When HgF (space group I4/mmm, No. 139) (pressure: 1 GPa) is calculated with rev-vdW-DF2 (remark: without LO-TO splitting), the highest Γ-point phonon frequency is 329 1/cm.
We ran MACE-MPA-0 (machine-learned potential) on MnCo2PtNi4 (space group P4/mmm) and found that its Hill-averaged shear modulus GH is 97.41 GPa, its VRH-averaged elastic modulus E is 250.0 GPa, its elastic stiffness coefficient c11 is 273.7 GPa, its elastic stiffness coefficient c12 is 157.5 GPa, its elastic stiffness coefficient c13 is 145.9 GPa and its elastic stiffness coefficient c33 is 285.0 GPa.
When Sc5GaN6 (space group C2/m, No. 12) (ε_biax = +3% in the (001) plane) is calculated with PBE0-1/3, the calculated E_gap is 2.71 eV.
We ran vdW-DF-C09 on Ti3MoCo3Al (space group P-6m2) and found that its mean density of states in a window of roughly ±0.2 eV centred on EF is 0.985 states/eV per atom.
When Ga7P3As3Sb (space group Imm2, No. 44) is calculated with PET-OMAD-S (machine-learned potential), the Hill-averaged shear modulus GH is 37.18 GPa, the VRH-averaged elastic modulus E is 94.11 GPa, the polycrystalline Poisson's ratio ν (Hill average) is 0.266, the Vickers hardness (empirical model) is 5.614 GPa, the polycrystalline longitudinal sound velocity is 4.858 km/s and the transverse sound velocity vt of the polycrystalline aggregate is 2.744 km/s.
When MnFe4Pt3Pd4 (space group Pmmm, No. 47) (+4.5% [100]/[010] shear strain) is calculated with HSE12s (remark: not the ground state), the magnetic moment is 1.70 μ_B/atom.
We ran SevenNet-0 (machine-learned potential) on GdTaS4 (space group C2/c) and found that its wavenumber of the lowest-lying optical phonon at the Brillouin zone centre (negative if imaginary) is 52.31 1/cm.
When TlPrS2 (space group R-3m, No. 166) (constrained to the KPrS2 lattice) is calculated with PBEsol+SOC, the magnetic moment is 0.49 μ_B/atom.